When lithium tantalum niobium oxide (Li2TaNbO6) [R3] is calculated with DFT-PBE, the energy of mixing from LiTaO3 and LiNbO3 in the R3c structure is 2.257 meV/atom.